PtS₃SnTe (Cm), Bi-on-Te substitution (site 1 of 2), substituted fraction x = 1/4 by HSE06+D3(BJ) (remark: doubtful: it includes the strain energy of another functional's geometry) -> substitution energy 0.40 eV